First-principles data

## lone F adatom on free-standing phosphorene-like (puckered) monolayer GeSe
HSE06 results
remark: not checked against measurements
binding energy of the free neutral atom to the sheet (positive if bound): 3.09 eV

## an adatom of Sn on free-standing monolayer 1T-HfS2
HSE06 results
remark: depends on the cell's size; not checked against measurements
binding energy of the free neutral atom to the sheet (positive if bound): 1.44 eV

## adatom of Al on the S face of free-standing Janus 2H-WSSe monolayer
rev-vdW-DF2 results
remark: depends on the cell's size; not checked against measurements
binding energy of the free neutral atom to the sheet (positive if bound): 1.42 eV

## interstitial Al inside the layer in free-standing monolayer 2H-MoSe2
r2SCAN+rVV10 results
remark: the same atoms are lower as another defect; not checked against measurements
binding energy of the free neutral atom to the sheet (positive if bound): -0.02 eV